Computed values

rhombohedral Ta2NbWS6 in R3 by r2SCAN (remark: without LO-TO splitting) → top zone-centre optical mode 442 cm⁻¹
tetragonal TaGa2Al3 in P-4m2, on the lattice of HfGa2Al3 by r2SCAN (remark: without LO-TO splitting) → top zone-centre optical mode 319 cm⁻¹
monoclinic Rb2Na3LiH6 in C2 by r2SCAN+D3(BJ) → ε(0) 10.2
rhombohedral SbAlSe3 in R3m by LDA → heat of formation -0.51 eV/atom
tetragonal Al3BP4 in P-4m2 by PBEsol → heat of formation -0.36 eV/atom
8H-SiC, +3% uniaxial strain along [1-100] by r2SCAN+D3(BJ)-ATM → lowest ω_opt(Γ) (< 0 if imaginary) 113.2 cm⁻¹, ⟨ε_∞⟩ 6.645, static refractive index n(0) averaged over directions 2.578 [expt.: unstrained SiC (4H, P63mc): refractive index = 2.712; unstrained SiC (phase not stated): electronic permittivity = 6.7 (approximate)]
AuCd-type MoPt, +1% uniaxial strain along [001] by LDA (VWN) → computed energy gap 0.00 eV
tetragonal LiLa2CuO2Se2 in P-4m2 by r2SCAN+D3(BJ)-ATM → lowest ω_opt(Γ) (< 0 if imaginary) 69.00 cm⁻¹, ⟨ε_∞⟩ 6.204, static refractive index n(0) averaged over directions 2.491, birefringence (n_e − n_o) -0.123
Ag6SbAsO8 in P23 by LDA → N(E) within ~0.4 eV of E_F 0.368 states/eV per atom
trigonal BaTaBiO6 in P312 by r2SCAN0+SOC → computed energy gap 4.17 eV
orthorhombic Au2CuAl in Cmmm by r2SCAN → heat of formation -0.24 eV/atom
Sr6SnSiO2 in Fm-3m by PBEsol+D3(BJ) → computed energy gap 0.00 eV
trigonal VW3CN3 in P3m1 by BLYP → N(E) within ~0.2 eV of E_F 0.417 states/eV per atom
monoclinic KRbMg3GeP4 in P2, +1.2% uniaxial strain along [001] by RS-DDH → computed energy gap 1.90 eV
Cs2NaTaTe4 in I-42m by PBEsol → harmonic mean of the directional hole effective masses 0.746 mₑ, Hill shear modulus 4.95 GPa, Young's modulus (Voigt–Reuss–Hill average) 13.21 GPa, C11 29.75 GPa, C12 6.44 GPa, C13 4.80 GPa
monoclinic AlGa2SbO7 in Cm by r2SCAN → lowest ω_opt(Γ) (< 0 if imaginary) 32.39 cm⁻¹, ⟨ε_∞⟩ 3.634, static refractive index n(0) averaged over directions 1.906